Calculated properties

crystal & space group & theory & result \\
\hline
LiYCu2Ga2 & Cmmm & DFT (r2SCAN) & formation energy -0.39 eV per atom \\
rhombohedral LaRbO$_2$ & R$\bar{3}$m & hybrid DFT (HSE06) & calculated direct gap E$_g$^dir 4.86 eV \\